Calculated properties

Within HSE06 hybrid DFT, the W_Zr defect in ordered Hf₀.₅Zr₀.₅O₂ in Cmmm, orthorhombic is found to have a distance from the W atom to its nearest neighbour, O (charge -3) of 2.04 Å and a displacement of the W atom from the lattice site (charge -3) of 0.27 Å.